DFT results

Q: What does r²SCAN give for an O atom (bonded to 2 In and 1 Ga; 3.10 Å from the defect) at an O vacancy (charge 0; the missing O was bonded to 1 In and 2 Ga; nearest metals In at 1.5 Å, Ga at 1.9 Å, In at 3.2 Å, Ga at 3.2 Å and Ga at 3.4 Å) in amorphous ternary oxide containing indium and gallium in a mole ratio of 2 to 1 (remark: not checked against measurements; a learned potential made the glass; includes a lasting rearrangement of the glass; with the core hole its sign may differ)?
A: The initial-state O 1s core-level shift (CLS) from the mean O binding energy in the defect-free film is 0.15 eV and the O 1s binding energy shift without final-state effects, relative to the same atom in the absence of the defect is 0.02 eV.

Task: estimate the r²SCAN result for an O atom (bonded to 1 In and 3 Zn; to 1 In and 4 Zn without the defect; 3.17 Å from the defect) at an O vacancy holding one H (charge -1; as H on metal; the missing O was bonded to 2 In and 1 Ga; nearest metals In at 2.0 Å, In at 2.1 Å, Ga at 2.1 Å, Zn at 2.7 Å and Zn at 3.2 Å) in amorphous In-Ga-Zn oxide (In:Ga:Zn = 2:1:1) (remark: not checked against measurements; a learned potential made the glass; it may ionize in a larger cell; metals trap two of the electrons, and in HSE06 such forms are almost never as stable as charge +1; without the cell's charged background, about 0.2 eV higher per unit of positive charge; with the core hole its sign may differ).
Answer: initial-state O 1s core-level shift (CLS) from the mean O binding energy in the defect-free film -0.27 eV and O 1s binding energy shift without final-state effects, relative to the same atom in the absence of the defect -0.15 eV

Task: estimate the r²SCAN result for an O atom (bonded to 1 Ga and 2 Zn; 3.65 Å from the defect) at an O vacancy holding one H (charge -1; as H on metal; the missing O was bonded to 1 Ga and 3 Zn; nearest metals Zn at 1.5 Å, Ga at 1.7 Å, Zn at 2.0 Å, Zn at 2.3 Å and Ga at 3.5 Å) in amorphous 1:3:6 indium-gallium-zinc oxide (remark: not checked against measurements; a learned potential made the glass; metals trap two of the electrons, and in HSE06 such forms are almost never as stable as charge +1; without the cell's charged background, about 0.2 eV higher per unit of positive charge; with the core hole its sign may differ).
Answer: initial-state O 1s core-level shift (CLS) from the mean O binding energy in the defect-free film -0.21 eV and O 1s binding energy shift without final-state effects, relative to the same atom in the absence of the defect -0.01 eV

Task: estimate the r²SCAN result for an O atom (bonded to 4 In; 3.89 Å from the defect) at interstitial H (charge +1; as a hydroxyl; nearest metals Zn at 2.3 Å, Zn at 2.4 Å, In at 2.7 Å, Zn at 2.9 Å and Zn at 3.2 Å) in amorphous In-Zn oxide (In:Zn = 1:3) (remark: not checked against measurements; a learned potential made the glass; includes a lasting rearrangement of the glass; without the cell's charged background, about 0.2 eV higher per unit of positive charge; with the core hole its sign may differ).
Answer: initial-state O 1s core-level shift (CLS) from the mean O binding energy in the defect-free film 0.42 eV and O 1s binding energy shift without final-state effects, relative to the same atom in the absence of the defect 0.07 eV

Q: What does r²SCAN give for an O atom (neighbours Ga at 1.85 Å (which has 4 O), In at 2.19 Å (6 O), In at 2.22 Å (4 O); 3.24 Å from the defect) at an O vacancy (charge 0; the missing O was bonded to 3 In and 1 Zn; nearest metals In at 1.9 Å, Zn at 1.9 Å, In at 2.1 Å, In at 3.2 Å and Zn at 3.5 Å) in amorphous In-Ga-Zn oxide (In:Ga:Zn = 3:2:1) (remark: not checked against measurements; a learned potential made the glass; it may ionize in a larger cell; with the core hole its sign may differ)?
A: The initial-state O 1s core-level shift (CLS) from the mean O binding energy in the defect-free film is -0.29 eV and the O 1s binding energy shift without final-state effects, relative to the same atom in the absence of the defect is -0.25 eV.

Task: estimate the r²SCAN result for an O atom (bonded to 2 In and 1 Zn; to 2 In, 1 Ga and 1 Zn without the defect; 3.42 Å from the defect) at interstitial H (charge -1; as a hydroxyl; nearest metals In at 2.6 Å, In at 2.7 Å, Ga at 2.7 Å, In at 2.8 Å and In at 3.0 Å) in amorphous 2:1:2 indium-gallium-zinc oxide (remark: not checked against measurements; a learned potential made the glass; it may ionize in a larger cell; metals trap two of the electrons, and in HSE06 such forms are almost never as stable as charge +1; includes a lasting rearrangement of the glass; without the cell's charged background, about 0.2 eV higher per unit of positive charge; with the core hole its sign may differ).
Answer: initial-state O 1s core-level shift (CLS) from the mean O binding energy in the defect-free film -0.39 eV and O 1s binding energy shift without final-state effects, relative to the same atom in the absence of the defect -0.23 eV

Task: estimate the r²SCAN result for an O atom (neighbours Zn at 1.94 Å (which has 4 O), Zn at 1.97 Å (4 O), In at 2.08 Å (5 O), Zn at 2.47 Å (5 O); 3.86 Å from the defect) at an O vacancy (charge +2; the missing O was bonded to 1 In and 3 Zn; nearest metals Zn at 1.9 Å, Zn at 2.1 Å, In at 2.5 Å, Zn at 2.6 Å and Zn at 3.1 Å) in amorphous 2:1:3 indium-gallium-zinc oxide (remark: not checked against measurements; a learned potential made the glass; without the cell's charged background, about 0.2 eV higher per unit of positive charge; with the core hole its sign may differ).
Answer: initial-state O 1s core-level shift (CLS) from the mean O binding energy in the defect-free film -0.47 eV and O 1s binding energy shift without final-state effects, relative to the same atom in the absence of the defect -0.64 eV

Q: What does r²SCAN give for an O atom (bonded to 2 Ga and 1 Zn; 3.23 Å from the defect) at interstitial H (charge -1; as H on metal; nearest metals Ga at 1.5 Å, Ga at 2.7 Å, Ga at 2.8 Å, Ga at 3.2 Å and Zn at 3.4 Å) in amorphous ternary oxide containing gallium and zinc in a mole ratio of 5 to 1 (remark: not checked against measurements; a learned potential made the glass; usually not the lowest form at this charge; without the cell's charged background, about 0.2 eV higher per unit of positive charge; with the core hole its sign may differ)?
A: The initial-state O 1s core-level shift (CLS) from the mean O binding energy in the defect-free film is -0.37 eV and the O 1s binding energy shift without final-state effects, relative to the same atom in the absence of the defect is 0.12 eV.